Compound & Space group & System & Functional & Remark & Result \\
\hline
low-density amorphous InGaZnO4 (4.75 g/cm³) & - & In atom (bonded to 5 O; 3.79 Å from the defect) at an O vacancy holding one H (charge -1; as H on metal; the missing O was bonded to 1 In, 2 Ga and 1 Zn; nearest metals Ga at 1.9 Å, Ga at 2.2 Å, In at 2.3 Å, Ga at 2.9 Å and Zn at 3.0 Å) & HSE06 on r2SCAN geometries & such values missed their lab check, which had only other elements; a learned potential made the glass; metals trap two of the electrons, and in HSE06 such forms are almost never as stable as charge +1 & ¹¹⁵In NQCC (C_Q) 209 MHz \\
hydroxylated α-cristobalite SiO2(101) with 4.9 single silanols per nm² & - & reaction O-AlMe2* + N2H4 → O-AlMe(NHNH2)* + CH4 (co-reactant's ligand exchange; following O-H* + AlMe3 → O-AlMe2* + CH4; the grafted Al is bonded to one O and one OH of the surface), surface cell area 1.63 nm² & ωB97M-V//r2SCAN+rVV10 & not checked against measurements & pre-reaction adsorption energy, negative when bound -1.08 eV; overall reaction energy at the best site found, separated reactants to separated products -1.40 eV; reaction energy ΔE, separated reactants → adsorbed products (before desorption) -0.64 eV \\
Si & - & Be interstitial (Be_i), total magnetic moment 1 μB for q = +1 and 0 μB for q = 0, metastable configuration at q = 0 & DD-r2SCAN & - & E(+/0) - E_VBM 0.92 eV; E_CBM - E(+/0) 0.23 eV \\
the reaction N2* → 2 N* on Ru(0001) precovered with 9.8 NH per nm² & - & 1.02 nm² cell & harmonic transition-state theory on optB88-vdW//rev-vdW-DF2 & the same calculation in rev-vdW-DF2 missed its lab check on clean surfaces' barriers; the layer rearranges into a higher form than its reference, and a lower one may exist; the barrier may be too high, as the path starts above the reactants' lowest state & decadic logarithm of the forward rate coefficient in s⁻¹ at 200 °C -15.0; decadic logarithm of the forward rate coefficient in s⁻¹ at 300 °C -10.3; decadic logarithm of the forward rate coefficient in s⁻¹ at 400 °C -7.0 \\
copper at the Σ5 (210)[001] symmetric tilt grain boundary in fcc iridium & - & most stable site, solute coverage of 1 atom per 0.83 nm² & r2SCAN & - & r_min(Cu–Ir) measured from the solute 2.61 Å; Bader charge of the Cu solute 0.38 e; Voronoi volume of the Cu solute 14.1 Å3 \\
Ge-doped tetragonal ZrO2 (P42/nmc) with 6.25% of the cation sites substituted & - & lattice-matched to the polar phase's (001) plane under -2% biaxial strain, own minimum-energy orientation, cation disorder from a single Zr30Ge2O64 SQS & r2SCAN+rVV10 & this method missed its lab check & film energy relative to the polar orthorhombic phase (Pca2_1) film -25.4 meV per formula unit \\
gaseous Rh(MeCp) & - & name: (methylcyclopentadienyl)rhodium & ωB97M-V//ωB97X-D3(BJ) & not checked against measurements & ionisation energy (vertical) 6.48 eV; adiabatic ionisation energy 6.30 eV; EA_vert 0.43 eV; EA (adiabatic) 0.50 eV; vertical detachment energy of the anion 0.51 eV \\
CsCl-type RuAl Σ3 (111)[1-10] symmetric tilt boundary with Ti replacing Ru & - & 6.49 solutes per nm² of boundary & r2SCAN + Landauer transport & this method missed its lab check on pure metals' clean boundaries; may not be converged & excess specific resistance relative to the clean boundary 3.64 fΩ m²; resistance-area product 5.14 fΩ m²; mean probability of electron backscattering at the interface 87.7 %; G/A (Landauer) 0.1707 ×10¹⁵ S/m² \\
freestanding ZnO thin film with (10-10) orientation and 6 cation layers derived from the wurtzite structure (P63mc) & - & 2×1 cell, with 1 × (O replaced by 2 Cl) on each face per 34 Å² cell & one-shot HSE06 on r2SCAN+rVV10 orbitals and geometries & this method missed its lab check; the k-mesh can miss a band edge & IE from the bulk valence band edge (two-face mean) 8.21 eV \\
α-Al2O3 & R-3c & Fe incorporated on the Al sublattice (Fe_Al), charge +2, spin 3/2, about C3 symmetry, nucleus: Al with 6 O at 1.82 to 2.03 Å, 2.68 Å from the atom with the most spin & PBEsol on HSE06 geometries & - & ²⁷Al nuclear quadrupole coupling constant (NQCC) 5.91 MHz; ∫(ρ↑ − ρ↓) dV over the atom's Voronoi cell 0.004 electrons \\
gaseous Si(NEt2)(OMe)2⁺ & - & singlet, cation of: (diethylamido)dimethoxosilicon & ωB97X-D3(BJ) & - & Si partial atomic charge (Hirshfeld) 0.74 e; Hirshfeld charge on the NEt2 ligand 0.21 e; net Hirshfeld charge per methoxo group 0.03 e \\
O-vacancy defect in an a-In-Ga-O film composition of In:Ga = 1:5 (atomic) & - & mean of the samples & DD-PBE0 + transition-state theory with r2SCAN prefactors & a learned potential made the glass; not checked against measurements & log10 of the effective defect diffusivity in cm²/s at 100 °C, Fermi level at the conduction band minimum, including trapping at charge 0 -36.6; log10 of the effective defect diffusivity in cm²/s at 200 °C, Fermi level at the conduction band minimum, including trapping at charge 0 -29.0; log10 of the effective defect diffusivity in cm²/s at 300 °C, Fermi level at the conduction band minimum, including trapping at charge 0 -24.1; log10 of the effective defect diffusivity in cm²/s at 400 °C, Fermi level at the conduction band minimum, including trapping at charge 0 -20.6 \\